crystal & system & theory & remark & O 1s binding energy shift in the initial-state approximation, relative to the O mean in the pristine film [eV] & initial-state ΔBE(O 1s) vs. the same atom without the defect [eV] \\
\hline
amorphous InGaZnO4 (cooled at 270 K/ps) & O atom (bonded to 3 In and 1 Ga; 2.61 Å from the defect) at interstitial H (charge +1; as a hydroxyl; nearest metals Ga at 2.4 Å, Zn at 2.6 Å, Ga at 2.6 Å, In at 2.7 Å and In at 2.7 Å) & r²SCAN & not checked against measurements; a learned potential made the glass; without the cell's charged background, about 0.2 eV higher per unit of positive charge; with the core hole its sign may differ & 0.41 & 0.04 \\